HSE06+D3 predicts that SbS2 (C2/m) has a theoretical band gap of 1.6 eV. ωB97X gives KBiSTe (R3m) a theoretical band gap of 6.3 eV. vdW-DF2 gives Sn5Hg2Se3Te4 (Imm2) a theoretical band gap of 0.0 eV. HSE06+D3(BJ) predicts that C18H10F3NO6S4 (P-1) (at 1 GPa) (remark: doubtful: the cell isn't fully relaxed) has a theoretical band gap of 1.8 eV.